r²SCAN gives crystalline InGaZnO4 (R3m) containing 7.7×10²⁰ cm⁻³ of substitutional Hf on 6.25% of the In positions (crystal with Ga and Zn in separate layers, periodic array of neutral dopants, at the undoped r2SCAN lattice, site symmetry 3m, no spin-orbit coupling) (remark: the same calculation in HSE06 missed its lab check; another form is close in energy, and other methods may prefer it) a Fermi energy measured from the top of the valence band of 2.744 eV, an optical band gap widening of 1.004 eV, an optical effective mass of electrons m*_opt of 0.397 mₑ and an unscreened plasma frequency of 1.63 eV.
HSE06 on r2SCAN geometries predicts that β-Ga2O3 (C2/m) with 2.78% H occupancy of the O sublattice (N_H = 1.6×10²¹ cm⁻³) (periodic supercell, dopant charge state q = 0, site next to 3 Ga (1 on tetrahedral sites), undoped r2SCAN cell parameters, site point group m, SOC not included) (remark: this method missed its lab check; another form is close in energy, and other methods may prefer it; the Fermi level is uncertain) has a Fermi energy measured from the top of the valence band of 5.338 eV and an optical band gap widening of 1.213 eV.
r²SCAN gives crystalline InGaZnO4 (R3m) containing 4.9×10²⁰ cm⁻³ of substitutional Sn on 4% of the Ga positions (Ga and Zn on separate crystal planes, periodically arranged neutral dopants, cell fixed to the undoped r2SCAN one, spin-orbit interaction omitted) (remark: the same calculation in HSE06 missed its lab check) a Fermi energy measured from the top of the valence band of 2.456 eV, an optical band gap widening of 0.714 eV, an optical effective mass of electrons m*_opt of 0.355 mₑ and an unscreened plasma frequency of 1.38 eV.
LAK on r2SCAN geometries predicts that InP (F-43m) with Se replacing 1.56% of the P atoms (3.1×10²⁰ cm⁻³) (periodic impurity array (q = 0), undoped r2SCAN+rVV10 latt. params., w/o SOC) (remark: the same calculation in HSE06 missed its lab check; the sampled k-points may miss some valleys) has a Fermi energy measured from the top of the valence band of 2.315 eV, an optical band gap widening of 0.798 eV, an optical effective mass of electrons m*_opt of 0.284 mₑ and an unscreened plasma frequency of 1.22 eV.
r²SCAN predicts that Si (Fd-3m) with Te on 1.85% of the Si sites (9.2×10²⁰ cm⁻³) (periodic array of neutral dopants, at the undoped r2SCAN lattice, no spin-orbit coupling) (remark: the same calculation in HSE06 missed its lab check) has a Fermi energy measured from the top of the valence band of 1.074 eV, an optical effective mass of electrons m*_opt of 0.408 mₑ and an unscreened plasma frequency of 2.49 eV.
r²SCAN predicts that ZnO:La (P63mc, [La] = 2.6×10²¹ cm⁻³, 6.25% of Zn sites) (regularly spaced neutral dopants, constrained to the pristine r2SCAN cell, no SO coupling) (remark: the same calculation in HSE06 missed its lab check; the Fermi level is uncertain) has a Fermi energy measured from the top of the valence band of 2.942 eV and an optical band gap widening of 1.939 eV.
TASK on r2SCAN geometries gives In2O3 (Ia-3) with Cl on 2.08% of the O sites (9.5×10²⁰ cm⁻³) (periodic array of neutral dopants, at the undoped r2SCAN lattice, no spin-orbit coupling) (remark: the same calculation in HSE06 missed its lab check) a Fermi energy measured from the top of the valence band of 3.754 eV, an optical band gap widening of 1.100 eV, an optical effective mass of electrons m*_opt of 0.398 mₑ and an unscreened plasma frequency of 1.82 eV.
TASK on r2SCAN geometries gives P-doped 3C-SiC (F-43m) with 6.25% of the C sites substituted (3.0×10²¹ cm⁻³) (regularly spaced neutral dopants, constrained to the pristine r2SCAN cell, no SO coupling) (remark: the same calculation in HSE06 missed its lab check; the Fermi level is uncertain) a Fermi energy measured from the top of the valence band of 2.645 eV.
TASK on r2SCAN geometries predicts that Si3Ge:As (P-4m2, [As] = 7.5×10²⁰ cm⁻³, 6.25% of Ge sites) (long-range-ordered alloy, regularly spaced neutral dopants, constrained to the pristine r2SCAN cell, no SO coupling) (remark: the same calculation in HSE06 missed its lab check; the sampled k-points may miss some valleys) has a Fermi energy measured from the top of the valence band of 1.193 eV, an optical effective mass of electrons m*_opt of 0.437 mₑ and an unscreened plasma frequency of 1.54 eV.
HSE06 on r2SCAN geometries predicts that R3m-phase InGaZnO4 doped on the Zn site at W/(W + Zn) = 11.1 at.% (1.4×10²¹ W atoms/cm³) (layered Ga/Zn ordering, periodically repeated neutral impurities of Cs symmetry, r2SCAN lattice of the pure host crystal, spin-orbit coupling not included) (remark: this method missed its lab check) has a Fermi energy measured from the top of the valence band of 4.809 eV, an optical band gap widening of 1.819 eV, an optical effective mass of electrons m*_opt of 0.597 mₑ and an unscreened plasma frequency of 2.51 eV.
TASK on r2SCAN geometries predicts that crystalline InGaZnO4 (R3m) containing 7.7×10²⁰ cm⁻³ of substitutional Ta on 6.25% of the Ga positions (Ga and Zn on separate crystal planes, periodically arranged neutral dopants, cell fixed to the undoped r2SCAN one, spin-orbit interaction omitted) (remark: the same calculation in HSE06 missed its lab check) has a Fermi energy measured from the top of the valence band of 3.943 eV, an optical band gap widening of 1.306 eV, an optical effective mass of electrons m*_opt of 0.533 mₑ and an unscreened plasma frequency of 1.99 eV.
HSE06 on r2SCAN geometries gives R3m-phase InGaZnO4 doped on the Ga site at Ta/(Ta + Ga) = 25 at.% (3.1×10²¹ Ta atoms/cm³) (Ga and Zn on separate crystal planes, periodically arranged neutral dopants, cell fixed to the undoped r2SCAN one, spin-orbit interaction omitted) (remark: this method missed its lab check; dopant states pin the Fermi level, so the carrier count is an estimate) a Fermi energy measured from the top of the valence band of 5.103 eV and an optical band gap widening of 2.112 eV.
TASK on r2SCAN geometries predicts that InGaZnO4 (R3m) with Si on 11.1% of the Ga sites (1.4×10²¹ cm⁻³) (crystal with Ga and Zn in separate layers, periodic array of neutral dopants, at the undoped r2SCAN lattice, no spin-orbit coupling) (remark: the same calculation in HSE06 missed its lab check) has a Fermi energy measured from the top of the valence band of 3.895 eV, an optical band gap widening of 1.240 eV, an optical effective mass of electrons m*_opt of 0.479 mₑ and an unscreened plasma frequency of 1.98 eV.
r²SCAN gives ZnO:H (P63mc, [H] = 2.6×10²¹ cm⁻³, 6.25% of O sites) (periodic dopant array, charge state q = 0, cell fixed to the undoped r2SCAN lattice, local symmetry 3m, no SOC) (remark: the same calculation in HSE06 missed its lab check; another form is close in energy, and other methods may prefer it; the Fermi level is uncertain) a Fermi energy measured from the top of the valence band of 2.772 eV and an optical band gap widening of 1.769 eV.
LAK on r2SCAN geometries predicts that heavily Ti-doped In2O3 (Ia-3) with 3.12% substitution on the In sublattice (9.5×10²⁰ cm⁻³) (periodic supercell, dopant charge state q = 0, site next to 6 O, undoped r2SCAN cell parameters, site point group 2, SOC not included) (remark: the same calculation in HSE06 missed its lab check; another form is close in energy, and other methods may prefer it) has a Fermi energy measured from the top of the valence band of 3.106 eV, an optical band gap widening of 1.205 eV, an optical effective mass of electrons m*_opt of 0.409 mₑ and an unscreened plasma frequency of 1.79 eV.
HSE06 on r2SCAN geometries gives diamond-cubic Ge (Fd-3m) with 3.12% of its atoms replaced by Te (1.4×10²¹ cm⁻³) (periodic neutral impurities, r2SCAN lattice of the undoped host, spin-orbit coupling neglected, conduction band minimum taken at the L point) (remark: this method missed its lab check; the sampled k-points may miss some valleys) a Fermi energy measured from the top of the valence band of 1.276 eV, an optical band gap widening of 0.639 eV, an optical effective mass of electrons m*_opt of 0.239 mₑ and an unscreened plasma frequency of 3.97 eV.
LAK on r2SCAN geometries predicts that ZnO:Sb (P63mc, [Sb] = 1.2×10²¹ cm⁻³, 2.78% of Zn sites) (periodic dopant array, charge state q = 0, cell fixed to the undoped r2SCAN lattice, local symmetry 3m, no SOC) (remark: the same calculation in HSE06 missed its lab check; another form is close in energy, and other methods may prefer it) has a Fermi energy measured from the top of the valence band of 2.651 eV, an optical band gap widening of 1.324 eV, an optical effective mass of electrons m*_opt of 0.539 mₑ and an unscreened plasma frequency of 1.73 eV.
HSE06 on r2SCAN geometries predicts that diamond-structure Ge (Fd-3m) in which Bi replaces 1.85% of the atoms (N_Bi = 8.1×10²⁰ cm⁻³) (periodic neutral impurities, r2SCAN lattice of the undoped host, spin-orbit coupling neglected, conduction band minimum taken at the L point) (remark: this method missed its lab check; the sampled k-points may miss some valleys) has a Fermi energy measured from the top of the valence band of 1.116 eV, an optical band gap widening of 0.438 eV, an optical effective mass of electrons m*_opt of 0.177 mₑ and an unscreened plasma frequency of 2.51 eV.
LAK on r2SCAN geometries predicts that F-43m SiGe with [P_Ge] = 1.5×10²¹ cm⁻³ (6.25% of Ge sites) (long-range-ordered alloy, regularly spaced neutral dopants, constrained to the pristine r2SCAN cell, no SO coupling) (remark: the same calculation in HSE06 missed its lab check; the sampled k-points may miss some valleys) has a Fermi energy measured from the top of the valence band of 1.446 eV, an optical effective mass of electrons m*_opt of 0.416 mₑ and an unscreened plasma frequency of 2.20 eV.
HSE06 on r2SCAN geometries gives R3m-phase InGaZnO4 doped on the O site at H/(H + O) = 6.25 at.% (3.1×10²¹ H atoms/cm³) (crystal with Ga and Zn in separate layers, periodic array of neutral dopants, site beside 1 Ga and 3 Zn, at the undoped r2SCAN lattice, no spin-orbit coupling) (remark: this method missed its lab check; the Fermi level is uncertain) a Fermi energy measured from the top of the valence band of 4.896 eV and an optical band gap widening of 1.907 eV.
HSE06 on r2SCAN geometries gives ZnO:I (P63mc, [I] = 1.2×10²¹ cm⁻³, 2.78% of O sites) (regularly spaced neutral dopants, constrained to the pristine r2SCAN cell, no SO coupling) (remark: this method missed its lab check) a Fermi energy measured from the top of the valence band of 3.567 eV, an optical band gap widening of 1.198 eV, an optical effective mass of electrons m*_opt of 0.434 mₑ and an unscreened plasma frequency of 1.93 eV.
r²SCAN predicts that the 3C polytype of SiC (F-43m) in which phosphorus substitutes for 0.926% of the carbon atoms (4.5×10²⁰ dopants per cm³) (regularly spaced neutral dopants, constrained to the pristine r2SCAN cell, no SO coupling) (remark: the same calculation in HSE06 missed its lab check) has a Fermi energy measured from the top of the valence band of 1.981 eV, an optical effective mass of electrons m*_opt of 0.327 mₑ and an unscreened plasma frequency of 1.38 eV.
LAK on r2SCAN geometries gives β-Ga2O3 (C2/m) containing Ti_Ga defects at 9.5×10²⁰ cm⁻³ (2.5% of all Ga sites) (neutral dopants periodically arranged on sites with 6-fold oxygen coordination, undoped lattice constants from r2SCAN, SOC omitted) (remark: the same calculation in HSE06 missed its lab check; dopant states pin the Fermi level, so the carrier count is an estimate) a Fermi energy measured from the top of the valence band of 3.448 eV and an optical band gap widening of 0.204 eV.
r²SCAN predicts that F-43m GaAs with [Si_Ga] = 1.4×10²¹ cm⁻³ (6.25% of Ga sites) (regularly spaced neutral dopants, constrained to the pristine r2SCAN cell, no SO coupling) (remark: the same calculation in HSE06 missed its lab check; the sampled k-points may miss some valleys) has a Fermi energy measured from the top of the valence band of 1.732 eV, an optical band gap widening of 0.891 eV, an optical effective mass of electrons m*_opt of 0.236 mₑ and an unscreened plasma frequency of 2.83 eV.
TASK on r2SCAN geometries predicts that SnO2 (tetragonal, P42/mnm) with 4.17% P occupancy of the Sn site (1.1×10²¹ cm⁻³) (regularly spaced neutral dopants, constrained to the pristine r2SCAN cell, no SO coupling) (remark: the same calculation in HSE06 missed its lab check) has a Fermi energy measured from the top of the valence band of 3.520 eV, an optical band gap widening of 1.062 eV, an optical effective mass of electrons m*_opt of 0.410 mₑ and an unscreened plasma frequency of 1.97 eV.
TASK on r2SCAN geometries predicts that β-Ga2O3 (C2/m) with 5.56% F occupancy of the O sublattice (N_F = 3.2×10²¹ cm⁻³) (periodic supercell, dopant charge state q = 0, site next to 3 Ga (1 on tetrahedral sites), undoped r2SCAN cell parameters, site point group m, SOC not included) (remark: the same calculation in HSE06 missed its lab check; another form is close in energy, and other methods may prefer it) has a Fermi energy measured from the top of the valence band of 5.608 eV, an optical band gap widening of 1.555 eV, an optical effective mass of electrons m*_opt of 0.603 mₑ and an unscreened plasma frequency of 2.69 eV.
TASK on r2SCAN geometries gives In2O3:H (Ia-3, 4.17% of O sites, [H] = 1.9×10²¹ cm⁻³) (regularly spaced neutral dopants, constrained to the pristine r2SCAN cell, no SO coupling) (remark: the same calculation in HSE06 missed its lab check; the Fermi level is uncertain) a Fermi energy measured from the top of the valence band of 4.192 eV and an optical band gap widening of 1.557 eV.
r²SCAN predicts that diamond-structure Si (Fd-3m) in which Bi replaces 1.85% of the atoms (N_Bi = 9.2×10²⁰ cm⁻³) (regularly spaced neutral dopants, constrained to the pristine r2SCAN cell, no SO coupling) (remark: the same calculation in HSE06 missed its lab check) has a Fermi energy measured from the top of the valence band of 0.978 eV, an optical effective mass of electrons m*_opt of 0.367 mₑ and an unscreened plasma frequency of 1.86 eV.
LAK on r2SCAN geometries predicts that P-doped 4H-SiC (P6₃mc, 1.3×10²¹ cm⁻³, 2.78% of C sites substituted) (neutral dopant in a periodic supercell, hexagonal site with 4 Si neighbors, undoped r2SCAN lattice parameters, 3m site symmetry, without SOC) (remark: the same calculation in HSE06 missed its lab check; another form is close in energy, and other methods may prefer it) has a Fermi energy measured from the top of the valence band of 3.160 eV, an optical effective mass of electrons m*_opt of 0.463 mₑ and an unscreened plasma frequency of 2.00 eV.
r²SCAN predicts that Si3Ge:Sb (P-4m2, [Sb] = 2.5×10²⁰ cm⁻³, 0.694% of Si sites) (ordered alloy, periodic array of neutral dopants, site beside 2 Si and 2 Ge, at the undoped r2SCAN lattice, site symmetry mm2, no spin-orbit coupling) (remark: the same calculation in HSE06 missed its lab check; another form is close in energy, and other methods may prefer it; the sampled k-points may miss some valleys) has a Fermi energy measured from the top of the valence band of 0.794 eV, an optical effective mass of electrons m*_opt of 0.432 mₑ and an unscreened plasma frequency of 0.895 eV.
TASK on r2SCAN geometries gives InAs (F-43m) with Si replacing 1.56% of the In atoms (2.8×10²⁰ cm⁻³) (periodic impurity array (q = 0), undoped r2SCAN+rVV10 latt. params., w/o SOC) (remark: the same calculation in HSE06 missed its lab check; the Fermi level is uncertain; the sampled k-points may miss some valleys) a Fermi energy measured from the top of the valence band of 1.737 eV and an optical band gap widening of 1.181 eV.
TASK on r2SCAN geometries gives Si3Ge:Sb (P-4m2, [Sb] = 3.8×10²⁰ cm⁻³, 3.12% of Ge sites) (long-range-ordered alloy, regularly spaced neutral dopants, constrained to the pristine r2SCAN cell, no SO coupling) (remark: the same calculation in HSE06 missed its lab check; the sampled k-points may miss some valleys) a Fermi energy measured from the top of the valence band of 1.047 eV, an optical effective mass of electrons m*_opt of 0.426 mₑ and an unscreened plasma frequency of 1.10 eV.